Computed values

r2SCAN on a learned potential's geometries run on added helium atom in amorphous Ru50Ta50, results from individual cells averaged (remark: a learned potential made the glass; too high, as those sites weren't relaxed in DFT) finished: median energy of its other sites above the most stable = 1.22 eV